DFT results

a single W adatom on W(110) with Zr in a quarter of its top layer by r²SCAN+rVV10 (remark: the added element's arrangement is assumed) → distance to the closest W atom at the energetically most favorable site 2.48 Å, elevation above the unadsorbed surface's outermost atom at the energetically lowest site 1.50 Å, Bader charge at the lowest-energy site -0.40 e, unsigned Hirshfeld spin moment of the adatom in its ground-state adsorption site 0.00 μB